Within r²SCAN, a S_P center (site 4 of 6) in beta-osmium tetraphosphide [P1̄, #2] (1 in 36) is found to have a total spin magnetic moment of the cell of 1 μ_B and a maximum local spin moment of 0.281 μ_B.
A Hf_Ga× center in GaHf₂C [R3m, #160] (28-atom cell) was studied in HSE06, where its density of states N(E) averaged over approximately EF ± 0.4 eV equals 0.372 states/eV per atom.